Simulation summary

Calculations on FeO2Br (No. 12) with optPBE-vdW yield a net moment of 0.00 μB per atom.
With DFT (PBEsol), we obtain for GaGeTe3 (P21/m) a density of 6.176 g/cm³, a mean distance to the nearest neighbour of 2.694 Å, a lattice constant a of 5.660 Å, a lattice constant b of 4.030 Å, a lattice constant c of 12.39 Å and a β of the conventional cell of 92.17 °.
In the lab, CuGaS2 (I-42d) shows an electron mass of 0.13 m_e (phase-shift-difference). With r2SCAN meta-GGA, we obtain for chalcopyrite copper gallium sulfide a mean electron mass of 0.17 electron masses.
With LAK, we obtain for the titanium palladium silicide TiPd3Si5 (No. 44) (remark: doubtful: it includes the strain energy of another functional's geometry) an energy of formation of -0.07 eV per atom.
Calculations on VPtGeSi (No. 99) with r2SCAN meta-GGA yield an energy of formation of -0.26 eV per atom.
With DFT (PBEsol), we obtain for a 2D sheet of WSSe (remark: doubtful) an ionization potential of 5.81 eV.
With r2SCAN meta-GGA, we obtain for Bi2ScO4Cl (No. 123) a hole mass (harmonic mean over directions) of 0.888 m_e, a shear modulus (Hill average) of 43.94 GPa, a Young's modulus (Hill average) of 112.2 GPa, an elastic constant C11 of 187.7 GPa and an elastic constant C12 of 110.9 GPa.
With MS1, we obtain for Ti2InGe (P4/mmm) an energy of formation of -0.41 eV per atom.
With PBEsol+D3(BJ), we obtain for SiBr4 (silicon tetrabromide) (No. 217) (under 1 GPa) a mean electron mass of 1.26 electron masses.
Calculations on the Mg-Mn-Ru compound MgMnRu2 (No. 166) ((0001) in-plane biaxial strain of -1.5%) with DFT (PBEsol) yield a net moment of 0.00 μB per atom.
Calculations on YIrInGa4 (P4/mmm) with DFT (PBEsol) yield a volume of 18.6 Å³ per atom.
Calculations on the barium molybdenum tungsten oxide Ba6MoW3O18 (No. 146) with HSE06 hybrid DFT yield a computed smallest direct gap of 4.594 eV.
With DFT-LDA, we obtain for the Nb-Pt compound NbPt (No. 221) (remark: doubtful: it includes the strain energy of another functional's geometry) an energy relative to the Pmma structure of 405.1 meV/atom.
Calculations on the Fe-Cu-Ga compound FeCuGa2 (No. 123) (+2.4% strain applied along the [001] axis) with PBEsol+DMFT yield a largest lasting moment of a d shell in the paramagnet of 1.130 μB, a largest instantaneous moment of a d shell of 1.946 μB and a mass enhancement of the quasiparticles of 2.924.
With r2SCAN meta-GGA, we obtain for the Nb-W-Mo compound Nb3W4Mo (No. 139) (under 10 GPa) a volume of 16.0 Å³ per atom.
With mBJ, we obtain for In2ZnGeO6 (No. 146) (-1.6% strain applied along the [0001] axis) a computed smallest direct gap of 3.589 eV.
Calculations on BaPt2Si (P63/mmc) with DFT (PBEsol) yield a volume of 22.2 Å³ per atom.
Calculations on PbGe7SeTe7 (No. 8) (-3% strain applied along the [100] axis) with r2SCAN meta-GGA (remark: doubtful: the cell's symmetry or starting geometry may have kept it from a lower structure) yield a hole mass (harmonic mean over directions) of 0.301 m_e, an energy relative to the unstrained cell of 3.198 meV/atom and a uniaxial stress, positive in tension of 0.797 GPa.
With HSE06 hybrid DFT, we obtain for MoNb5C3N3 (No. 156) a density of states within about 0.4 eV of the Fermi level of 0.293 states/eV per atom.
Calculations on the lead manganese chloride PbMn2Cl6 (No. 162) (+2% strain applied along the [0001] axis) with DFT-LDA yield a largest spin moment on one atom of 4.254 μB, a magnetocrystalline anisotropy (positive for an easy axis) of -0.052 meV/atom, a magnetocrystalline anisotropy per volume (positive for an easy axis) of -0.338 MJ/m³ and an orbital moment of the most magnetic element of 0.009 μB.
With HISS, we obtain for the Ba-Pb compound BaPb5 (No. 191) a computed band gap of 0.00 eV.
With HSE06 hybrid DFT, we obtain for delafossite CuGaO2 (R-3m) (+0.75% uniaxial strain along [11-20]) a mean transverse strain of -0.165 %.
With DFT (PBEsol), we obtain for the iron platinum nickel silicide Fe2PtNiSi4 (No. 38) a density of states within about 0.2 eV of the Fermi level of 0.508 states/eV per atom, a spin polarisation near the Fermi level of -39.53 % and a largest spin moment on one atom of 1.182 μB.
Calculations on the yttrium scandium zinc nitride YSc2ZnN (No. 123) with HSE06 hybrid DFT (remark: without LO-TO splitting) yield a top optical phonon of 451 cm⁻¹.